Computed values

Within PBEsol, cadmium metagermanate [R-3c] (constrained to the ZnGeO₃ lattice) is found to have an effective mass of electrons of 0.22 m_e.
InMn₄Ti [F-43m] was studied in PET-OMat-S (machine-learned potential), where its shear modulus (VRH average) equals 59.62 GPa, its isotropic Young's modulus in the Voigt–Reuss–Hill (VRH) scheme equals 157.7 GPa, its second-order elastic constant C11 equals 219.3 GPa, its second-order elastic constant C12 equals 112.6 GPa, its second-order elastic constant C44 equals 64.20 GPa and its Poisson's ratio (Voigt–Reuss–Hill average) equals 0.323.
Within r2SCAN+D3(BJ), Ag₂TeBr₆ [R-3] (R-3 ordering, 67% unlike pairs) is found to have an a-axis length of 7.019 Å, a length of lattice vector c of 18.46 Å, a D_calc of 5.205 g/cm3 and a mean NN distance of 2.750 Å.
Ni₅Pt₂Fe₂Mn [P4mm] (uniaxial [001] strain of -3.6%) was studied in revTPSS, where its total magnetic moment per atom equals 1.28 μB per atom.
C5H3I2N [Fmm2] was studied in PET-MAD-S 1.6+D3(BJ) (machine-learned potential), where its bulk modulus B equals 11 GPa.
SnCuNi₂ [P4/mmm] was studied in r²SCAN, where its second-order elastic constant C13 equals 141.9 GPa, its second-order elastic constant C33 equals 225.2 GPa, its second-order elastic constant C44 equals 87.72 GPa, its Poisson's ratio (Voigt–Reuss–Hill average) equals 0.323, its polycrystalline longitudinal sound velocity equals 5.181 km/s and its transverse elastic wave velocity in the polycrystal equals 2.648 km/s.
Co₂Au₂TeO₆ [C2/m] (biaxially strained by +3% in the (010) plane) was studied in PBEsol, where its total magnetic moment per atom equals 0.54 μB per atom.
Within DD-RSH-CAM, CuAg₂FrSe₂ [C2/m] is found to have a computed energy gap of 3.65 eV.
Within LDA, ordered ReAl₀.₅Ga₀.₅Si [I-4m2] (remark: doubtful: it includes the strain energy of another functional's geometry) is found to have an E − E(P4mm ordering) of 2.902 meV/atom.
Within HSE06, ordered NaGaGe₀.₅Sn₀.₅ [P-6m2] is found to have a V/N of 21.4 Å^3/atom.
Within HSE06, NiCo₃Pt [R3m] (uniaxial [010] strain of +1.5%) is found to have a total magnetic moment per atom of 1.43 μB per atom.
Ti₂Si₃ [P-4c2] was studied in PET-OMat-S (machine-learned potential), where its lowest zone-center optical phonon frequency (negative if imaginary) equals 60.37 cm-1.
HgPbBaO₂I₂ [Cm] was studied in PBEsol (remark: doubtful: two programs disagree under PBEsol), where its effective mass of electrons equals 0.67 m_e.
C16H6Cl2N4 [P21/c] was studied in HSE06+D3(BJ), where its lowest zone-center optical phonon frequency (negative if imaginary) equals 16.12 cm-1.
HgCsN₃O₆ [R3] was studied in PBEsol, where its V/N equals 15.5 Å^3/atom.
Cu₄HgS₅ [I-4] was studied in PBEsol+D3, where its density of states N(E) averaged over approximately EF ± 0.2 eV equals 0.693 states/eV per atom.
SnCr₂Nb₆ [Imm2] (biaxially strained by -1.5% in the (001) plane) was studied in r²SCAN, where its V/N equals 16.6 Å^3/atom.
Within r²SCAN, Ga5Al2P3Sb4 [R3m] (+2% biaxial strain in the (0001) plane) is found to have a strain energy Es of 8.425 meV/atom and a mean in-plane stress σ∥ (positive = tensile) of 2.678 GPa.
Within r²SCAN, lithium hexafluoroplumbate(IV) [R3] is found to have an effective mass of electrons of 1.10 m_e.
Within OFR2, MoVPtSe₆ [Cm] (remark: doubtful: it includes the strain energy of another functional's geometry) is found to have a formation energy of -0.58 eV/atom.
Within PBEsol, Ge₂N₂O [Imm2] (biaxially strained by -1% in the (100) plane) is found to have an effective mass of electrons of 0.33 m_e.
Within PBEsol, Sn₅MgTe₆ [C2/m] is found to have a V/N of 30.4 Å^3/atom.
ordered Hg₀.₄Cd₀.₆Te [R3m] was studied in Stillinger-Weber (force field), where its V/N equals 33.9 Å^3/atom.
C5FeO5 [C2/c] (at 1.5 GPa) was studied in r2SCAN+D3(BJ) (remark: doubtful), where its shortest O–neighbor distance in the first coordination shell equals 1.139 Å and its ΔV/V0 equals -9.607 %.